Simulation summary

Q: What does the study of adsorption in HSE06+D4 (starting from r²SCAN's structures) give for NaCuSe(11-24) (#194)?
A: The ΔE_ads(CO) at the HSE06-D4 level is -0.71 eV.